crystal	case	method	density of states within about 0.2 eV of the Fermi level [states/eV per atom]
Au2Pt3	(0001) surface slab, ≈12-Å-thick layer, film plane {111} in the underlying cubic frame, outermost Pt exchanged for Pd	PBEsol+SOC	0.894